Computed values

Compound	Case	Theory	Remark	Integrated s spin density within the atom's PAW sphere [electrons]	p spin population ρp inside the atom's PAW sphere [electrons]
low-density amorphous InGaZnO4 (5.24 g/cm³)	O atom (neighbours Zn at 1.86 Å (which has 4 O), In at 2.17 Å (6 O), Ga at 2.21 Å (5 O), In at 2.21 Å (5 O); 2.59 Å from the defect) at an O vacancy (charge +1; the missing O was bonded to 2 In and 2 Zn; nearest metals In at 1.8 Å, In at 2.1 Å, Zn at 2.2 Å, Zn at 2.3 Å and Ga at 3.4 Å)	LAK on r2SCAN geometries	a learned potential made the glass; this form is never the stable one in HSE06	0.004	0.043